gaseous SnCl(NMe2)2, name: chlorobis(dimethylamido)tin by G0W0@ωB97X-D3(BJ)//ωB97X-D3(BJ) (remark: not checked against measurements) => IE of occupied level 19, numbered from the top with degenerate levels merged 17.0 eV, IE of occupied level 20, numbered from the top with degenerate levels merged 20.1 eV, IE of occupied level 21, numbered from the top with degenerate levels merged 20.4 eV, IE of occupied level 22, numbered from the top with degenerate levels merged 22.9 eV, IE of occupied level 23, numbered from the top with degenerate levels merged 23.9 eV, IE of occupied level 24, numbered from the top with degenerate levels merged 27.4 eV
wz-Al0.75Sc0.25N:Mg,Si with 8.33% Mg and 8.33% Si as percentages of all cation sites, stress-free, one Al28Sc12Si4Mg4N48 SQS, homogeneous ferroelectric reversal along the path through the layered-hexagonal nonpolar reference by r²SCAN (remark: the same calculation in r2SCAN+rVV10 missed its lab check; real films switch at far lower fields) => intrinsic coercive field for forward switching, from the steepest slope of the energy path 18.1 MV/cm, intrinsic Ec from the steepest slope of the path (backward) 18.0 MV/cm
CoCp2 adsorbed on bare θ-TaN(0001), ending in Ta, 1.12 intact molecules per nm² by rev-vdW-DF2 (remark: the same calculation in r2SCAN+rVV10 missed its lab check; partly dissociated, with a bond stretched by over 18%; the surface is metastable, as it has a lower form) => E_ads (negative for stable adsorption) -6.70 eV
surface reaction SiBr2I(ads) → SiBr2(ads) + I(ads) on ScSi(010) with mixed Sc/Si termination (c < a < b) by RPBE//rev-vdW-DF2 (remark: the saddle is mainly another motion than the bond's breaking; further bonds break past the saddle) => reaction barrier measured from the adsorbed reactant 0.15 eV
wurtzite AlN (P63mc), Zn on Al's site next to a vacancy of N, charge +1, spin 1/2, about Cs symmetry, nucleus: Al with 4 N at 1.88 to 1.91 Å, 2.99 Å from the atom with the most spin, mean of 2 alike by PBEsol on HSE06 geometries (remark: the isotropic part lacks core polarization) => isotropic ²⁷Al HFCC 6.79 MHz, ²⁷Al anisotropic hyperfine constant b (A∥ = a + 2b) 0.47 MHz
gaseous Rh(acac)2, name: bis(acetylacetonato)rhodium by binary-encounter-Bethe (BEB) theory on G0W0 levels//ωB97X-D3(BJ) (remark: not checked against measurements) => total electron impact ionisation cross-section at 50 eV 36.6 Å², total electron impact ionisation cross-section at 70 eV 39.2 Å², total electron impact ionisation cross-section at 100 eV 38.7 Å², total electron impact ionisation cross-section at 200 eV 31.5 Å², total electron impact ionisation cross-section at 500 eV 18.9 Å², total electron impact ionisation cross-section at 1000 eV 11.5 Å²
the aqueous cleavage of the Si-O bond of Si(OH)2F-OSi(OH)3 (a cluster model of SiO2) by HF, 2 further explicit waters, etchant at 1 mol/L, associative path by ωB97M-V/C-PCM//B3LYP-D4 (remark: this method missed its lab check) => ΔG‡ at 25 °C (maximum rise in G from the reactants or any prior minimum) 49.5 kJ/mol, log₁₀(k_TST/s⁻¹) per bond (25 °C, [etchant] = 1 M) 4.1
elementary step CHCHC* → CHC* + CH* over Al/Cu-terminated CuAl2(101) (θ phase) by r2SCAN+rVV10//rev-vdW-DF2 (remark: the same calculation in rev-vdW-DF2 missed its lab check) => reaction barrier measured from the adsorbed reactant 1.50 eV
cleavage of adsorbed HCHO to adsorbed HCO plus adsorbed H on Mo(110) precovered to 1.1 PhMe per nm², surface cell area 1.75 nm² by harmonic transition-state theory on optB88-vdW//rev-vdW-DF2 (remark: the same calculation in rev-vdW-DF2 missed its lab check on clean surfaces' barriers; any barrier to entering the layer is left out) => log10 of the reactive uptake coefficient at 300 °C, excluding site blocking by the layer 0.0
α-cristobalite SiO2(101) with 4.9 single silanols per nm², band of the Si-O stretch of OH bonded to Hf and Si (one mode per cell) at the reacting site after the step O-HfBr3* + NH3 → O-HfBr2(NH2)* + HBr (earlier: HfBr4 binds at O-H and loses Br as HBr), 1.6 nm² cell by r2SCAN+rVV10 (remark: the product may have lower forms) => average length of the bonds undergoing the stretching vibration 1.673 Å, axial component of the bond's Cartesian interatomic force constant 19.0 eV/Å²
*CH3N(CH2)CH2 → *CH3N(CH)CH2 + *H on Ni2Al3(10-11) (Al-terminated) by rev-vdW-DF2 (remark: not checked against measurements) => reaction energy relative to isolated adsorbed species, without coadsorbate interactions 0.28 eV
gas-phase dissociation SbCl3(SMe2)⁻ → SbCl2(SMe2)⁻ (as loosely held pieces) + Cl by ωB97M-V//ωB97X-D3(BJ) (remark: not checked against measurements; a ground state's spin is unsure) => energy change on dissociation at 0 K 3.19 eV
GaN(0001) with three Cl for every four top Ga atoms, ligand transfer Cl* + Hhfac → hfac* + HCl, which hands hfac to a top Ga atom (originally bonded to 3 N and 2 Cl), 1.05 nm² surface cell by rev-vdW-DF2//r2SCAN+rVV10 (remark: r2SCAN+rVV10 missed its lab check on barriers; a higher saddle may lie on the way; a lower path may exist; other bonds change too; the polar slab has an unscreened field) => Ea,rev (from the adsorbed products) 0.34 eV
second saddle point on the aqueous HO2⁻ oxidation pathway of the Si-Si bond of SiF3-SiH3, a silicon cluster model, 3 further explicit waters, etchant at 1 mol/L, multistep oxidation; at this point: Si-O forms and 3 H transfers by ωB97M-V/SMD//B3LYP-D4 => Si(central)–Si(leaving) Wiberg index 0.79, IAO charge on the central Si atom 1.63 e, leaving Si atom charge (IAO) 0.19 e, Wiberg bond index (WBI) for the incipient Si–O bond 0.45
amorphous Ti35Al15N50 with one Ti atom replaced by Sb, arithmetic mean over sites by PBEsol on r2SCAN geometries (remark: not checked against measurements; a learned potential made the glass; some hops don't start from their lowest state; only 2 sites gave a value; sites were chosen for an easy hop of the host's atom) => vacancy exchange barrier with a neighboring Ti vacancy 0.15 eV
Si2H6 adsorbed on Ni/Si-terminated NiSi(010) (axes b < a < c) by detailed balance with unit sticking on rev-vdW-DF2 (remark: this method missed its lab check on binding energies; an adsorbate has partly split) => lg(k_des/s⁻¹) at T = 200 °C 1.6, lg(k_des/s⁻¹) at T = 300 °C 4.3, lg(k_des/s⁻¹) at T = 400 °C 6.3